According to DD-PBE0, H_i in a-In-Ga-Zn-O (In:Ga:Zn = 1:1:2) (site-averaged) (remark: a learned potential made the glass; not checked against measurements) has a transition level below conduction band (+1/-1, counting only the hydride at -1) of -0.44 eV.